First-principles data

r2SCAN with HSE06 band edges gives Mg_In in Al7InN8 (Cm) (Δμ from equilibrium with the host's decomposition products) (remark: further charges may be stable) a formation energy in the 0 charge state with the Fermi level at the valence band maximum of 1.19 eV and a formation energy in the -1 charge state with the Fermi level at the valence band maximum of 2.15 eV. r²SCAN predicts that the (10-11) surface of Y5Ge3 (P63/mcm) (ending in half a plane of Y over Ge, Y, YGe, Y, Ge and 2 Y) has an E_surf of 1.4 J/m2.